{"formula": "monoclinic AlGa₃N₄(010) [wurtzite (11-20)]/orthorhombic TaVO₅(100) junction", "xc": "r2SCAN+rVV10 with HSE06 band edges", "valence band discontinuity ΔEv (positive if higher in AlGa₃N₄) [eV]": 1.92, "conduction band discontinuity ΔEc (positive if higher in AlGa₃N₄) [eV]": 2.16}
{"formula": "cubic Th₃P₄(110) with a hexagonal ZrB₂(101̄1) overlayer", "xc": "r2SCAN+rVV10", "minimum interfacial distance [Å]": 1.91, "interfacial dipole [eV]": -0.131}